{"compound": "cubic TiAgIrAl", "space_group": "F-43m", "method": "PET-OMAD-S (machine-learned potential)", "atomic volume [Å³ per atom]": 15}